compound; system; method; remark; Bader effective charge of hafnium in the ground state [e]; final-state partial charge on Hf from Bader analysis, including the charge of the core hole [e]
hydroxylated m-HfO2(-111) slab with 2.3 singly coordinated and 2.3 bridge-bonded OH groups per nm² of surface; "surface Hf atom (bonded to 6 O, and to O of the adsorbate; 1.6 Å below the adsorbate-free surface's top heavy atom) beside the adsorbed product of the step O-H* + Hf(MeCp)2Me(OMe) → O-Hf(MeCp)Me(OMe)* + MeCpH, 0.76 nm⁻² coverage"; r²SCAN on r²SCAN+rVV10 geometries; the product may have lower forms; 2.68; 2.83